DFT-r2SCAN gives Sc5In7Pb8 (space group I4/m) a net magnetic moment μ of 0.0 μ_B/atom.